[RPBE on rescaled r²SCAN geometries] Cu in Fm-3m, Ru-C pair (Ru on Cu's site and interstitial C), 108-site supercell, 4.08 Å apart, sharing 1 host neighbour, C beside 6 Cu (remark: not checked against measurements; may not be converged with the k-mesh): binding energy Eb (positive values indicate an attractive interaction) = 0.029 eV